[HSE06] TaWB2 [C2]: volume per atom = 10.7 Å³/atom
[rev-vdW-DF2] In2B2AsP3 [P3m1, no. 156]: electronic density of states near the Fermi level (within about 0.2 eV) = 0.353 states/eV per atom
[PBEsol] PtCoSe4 [P2/m, no. 10], -1.5% uniaxial strain along [010]: electronic density of states near the Fermi level (within about 0.2 eV) = 0.366 states/eV per atom
[LDA+U] VNaK2O8 [I-42m, no. 121]: volume per atom = 12.1 Å³/atom
[MS0] TiHf2O6 [C2/m, no. 12]: mixing enthalpy with respect to C2/m HfO2 and C2/m TiO2 = 5.112 meV atom⁻¹
[RPA@r²SCAN] Ti2MoC [C2/m]: formation energy per atom = -0.39 eV atom⁻¹
[RPA@PBEsol] AlNiCrTi [F-43m, no. 216] (remark: doubtful: it includes the strain energy of another functional's geometry): formation energy per atom = -0.20 eV atom⁻¹
[LDA] TaZrSi2 [P21/m, no. 11] (remark: doubtful: it includes the strain energy of another functional's geometry): formation energy per atom = -0.72 eV atom⁻¹